DFT results

r2SCAN gives the (100) surface of SrRuPF in P4/nmm (8.0 Å film) a mean distance to the closest neighbouring atom of 2.340 Å, a height difference between the highest and lowest nuclei in the film of 6.165 Å and a separation of the closest pair of atoms of 2.253 Å. HSE06 gives Y2IrPdC in P4/mmm a N(E) within ~0.4 eV of EF of 0.336 states/eV per atom. r2SCAN gives the (110) surface of RuRh2Pt in P4mm (7.6 Å film) a mean distance to the closest neighbouring atom of 2.594 Å, a height difference between the highest and lowest nuclei in the film of 5.712 Å and a separation of the closest pair of atoms of 2.528 Å. rMS-RPBEl gives tetragonal Pt5SbSi in No. 123 a volume per atom of 15.9 Å³/atom.